Hf<sub>6</sub>P<sub>2</sub>N (space group C2/m) was studied in DFT-r2SCAN, where its 5d orbital population per Hf atom (occupied states) equals 3.0, its hafnium 5d band centre (filled states only, Fermi level at zero) equals -2.33 eV, its 3p orbital population per P atom (occupied states) equals 3.6, its phosphorus 3p band centre (filled states only, Fermi level at zero) equals -4.47 eV, its 2p orbital population per N atom (occupied states) equals 4.0 and its nitrogen 2p band centre (filled states only, Fermi level at zero) equals -5.33 eV.

Within DFT-r2SCAN, Zr<sub>2</sub>IrGa (space group P2<sub>1</sub>/m) is found to have a 4d orbital population per Zr atom (occupied states) of 2.9, a zirconium 4d band centre (filled states only, Fermi level at zero) of -2.38 eV, a 5d orbital population per Ir atom (occupied states) of 7.9, an iridium 5d band centre (filled states only, Fermi level at zero) of -3.33 eV, a 4s orbital population per Ga atom (occupied states) of 1.2 and a gallium 4s band centre (filled states only, Fermi level at zero) of -6.72 eV.

Rb<sub>6</sub>MoP<sub>4</sub> (space group P6<sub>3</sub>mc) was studied in r²SCAN+rVV10, where its 4p orbital population per Rb atom (occupied states) equals 6.0, its rubidium 4p band centre (filled states only, valence band top at zero) equals -11.99 eV, its 4d orbital population per Mo atom (occupied states) equals 5.1, its 3p orbital population per P atom (occupied states) equals 4.3 and its phosphorus 3p band centre (filled states only, valence band top at zero) equals -1.41 eV.

Y<sub>5</sub>Pd<sub>2</sub>Bi (space group I4/mcm) was studied in DFT-r2SCAN, where its 4d orbital population per Y atom (occupied states) equals 2.0, its yttrium 4d band centre (filled states only, Fermi level at zero) equals -1.80 eV, its 4d orbital population per Pd atom (occupied states) equals 9.2, its palladium 4d band centre (filled states only, Fermi level at zero) equals -3.56 eV, its 6s orbital population per Bi atom (occupied states) equals 1.6 and its bismuth 6s band centre (filled states only, Fermi level at zero) equals -11.44 eV.

CaPd<sub>2</sub>O<sub>4</sub> (space group I4<sub>1</sub>/a) was studied in DFT-r2SCAN, where its 4d orbital population per Pd atom (occupied states) equals 8.2, its palladium 4d band centre (filled states only, Fermi level at zero) equals -3.19 eV, its 2p orbital population per O atom (occupied states) equals 4.9 and its oxygen 2p band centre (filled states only, Fermi level at zero) equals -3.08 eV.

YCuSnSe<sub>3</sub> (space group P2<sub>1</sub>/m) was studied in DFT-r2SCAN, where its 4p orbital population per Se atom (occupied states) equals 4.7 and its selenium 4p band centre (filled states only, valence band top at zero) equals -2.79 eV.

Within DFT-r2SCAN, Nb<sub>5</sub>AlSb<sub>2</sub> (space group I4/mcm) is found to have a 4d orbital population per Nb atom (occupied states) of 4.4, a niobium 4d band centre (filled states only, Fermi level at zero) of -2.29 eV, a 3p orbital population per Al atom (occupied states) of 2.3, an aluminum 3p band centre (filled states only, Fermi level at zero) of -3.09 eV, a 5s orbital population per Sb atom (occupied states) of 1.4 and an antimony 5s band centre (filled states only, Fermi level at zero) of -10.84 eV.

La<sub>3</sub>Co<sub>7</sub>Ni<sub>2</sub> (space group R-3m) was studied in DFT-r2SCAN, where its 5d orbital population per La atom (occupied states) equals 2.7, its lanthanum 5d band centre (filled states only, Fermi level at zero) equals -2.56 eV, its 4f orbital population per La atom (occupied states) equals 0.3, its lanthanum 4f band centre (filled states only, Fermi level at zero) equals -1.69 eV, its 3d orbital population per Co atom (occupied states) equals 7.8 and its cobalt 3d band centre (filled states only, Fermi level at zero) equals -2.28 eV.

Within DFT-r2SCAN, Zr<sub>6</sub>Ir<sub>7</sub>Ga<sub>16</sub> (space group Fm-3m) is found to have a 4p orbital population per Ga atom (occupied states) of 2.2 and a gallium 4p band centre (filled states only, Fermi level at zero) of -3.91 eV.

Within DFT-r2SCAN, Ca<sub>3</sub>Ni<sub>6</sub>Sb<sub>5</sub> (space group Pmmn) is found to have a 3d orbital population per Ni atom (occupied states) of 9.0, a nickel 3d band centre (filled states only, Fermi level at zero) of -1.77 eV, a 5s orbital population per Sb atom (occupied states) of 1.7, an antimony 5s band centre (filled states only, Fermi level at zero) of -10.05 eV, a 5p orbital population per Sb atom (occupied states) of 4.0 and an antimony 5p band centre (filled states only, Fermi level at zero) of -3.55 eV.

Within DFT-r2SCAN, Sm<sub>3</sub>NpN<sub>4</sub> (space group P2/c) is found to have a 5d orbital population per Sm atom (occupied states) of 1.6, a samarium 5d band centre (filled states only, Fermi level at zero) of -2.98 eV, a 6d orbital population per Np atom (occupied states) of 1.8, a neptunium 6d band centre (filled states only, Fermi level at zero) of -3.45 eV, a 5f orbital population per Np atom (occupied states) of 3.8 and a neptunium 5f band centre (filled states only, Fermi level at zero) of -1.41 eV.

LaMgPd<sub>4</sub>Al<sub>2</sub> (space group R-3m) was studied in DFT-r2SCAN, where its 5d orbital population per La atom (occupied states) equals 2.0, its lanthanum 5d band centre (filled states only, Fermi level at zero) equals -2.07 eV, its 4f orbital population per La atom (occupied states) equals 0.2, its lanthanum 4f band centre (filled states only, Fermi level at zero) equals -1.97 eV, its 4d orbital population per Pd atom (occupied states) equals 9.4 and its palladium 4d band centre (filled states only, Fermi level at zero) equals -3.59 eV.

Within DFT-r2SCAN, Ba<sub>2</sub>RhIrO<sub>6</sub> (space group C2/m) is found to have a 2p orbital population per O atom (occupied states) of 5.0 and an oxygen 2p band centre (filled states only, valence band top at zero) of -3.84 eV.

Ba2Mg4Sn3Ge (space group P-4m2) was studied in DFT-r2SCAN, where its 5p orbital population per Ba atom (occupied states) equals 6.0, its barium 5p band centre (filled states only, Fermi level at zero) equals -13.78 eV, its 5s orbital population per Sn atom (occupied states) equals 1.7, its tin 5s band centre (filled states only, Fermi level at zero) equals -7.13 eV, its 5p orbital population per Sn atom (occupied states) equals 4.1 and its tin 5p band centre (filled states only, Fermi level at zero) equals -1.76 eV.

Within DFT-r2SCAN, RbKLiAlF<sub>6</sub> (space group R-3m) is found to have a 2p orbital population per F atom (occupied states) of 5.8 and a fluorine 2p band centre (filled states only, valence band top at zero) of -1.39 eV.

La<sub>2</sub>Cu<sub>2</sub>SnGe (space group P-6m2) was studied in DFT-r2SCAN, where its 5s orbital population per Sn atom (occupied states) equals 1.4, its tin 5s band centre (filled states only, Fermi level at zero) equals -7.63 eV, its 5p orbital population per Sn atom (occupied states) equals 3.3, its tin 5p band centre (filled states only, Fermi level at zero) equals -2.11 eV, its 4s orbital population per Ge atom (occupied states) equals 1.4 and its germanium 4s band centre (filled states only, Fermi level at zero) equals -8.59 eV.